Simulation summary

We ran hybrid DFT (HSE06) on MnFeIr4Ga8 in C2/m (remark: doubtful: the reference from which the result counts may be unsound) and found that its ΔH$_{mix}$ relative to MnIr$_{2}$Ga$_{4}$ (R$\bar{3}$m) and FeIr$_{2}$Ga$_{4}$ (R$\bar{3}$m) is -0.649 meV per atom.